Calculated properties

| Compound | Theory | Electron barrier from the first layer into the second [eV] | Calculated first layer's gap [eV] | Calculated second layer's gap [eV] |
|---|---|---|---|---|
| β-Ga2O3/β-AlGa0.75In0.25O3 heterostructure, strained to β-AlGa0.75In0.25O3 (010) | a dielectric-dependent hybrid+SOC | 0.622 | 5.113 | 5.796 |